DFT results

Formula & System & Theory & Remark & Co-Co bond length (min) [Å] & max. Co-Co bond distance [Å] & Co–Cl(ads) bond length [Å] \\
\hline
bare (0001)-oriented cobalt surface & surface Co atom (bonded to 9 Co, and to Cl of the adsorbate; 0.1 Å above the adsorbate-free surface's top heavy atom; one of 5 alike) beside the adsorbed product of the step MoO2Cl* → MoO2* + Cl* (earlier: MoO2Cl2 dissociates at its bond to Cl), areal coverage of 1.19 per square nanometer & r²SCAN+rVV10 & the product may have lower forms & 2.35 & 2.55 & 2.34 \\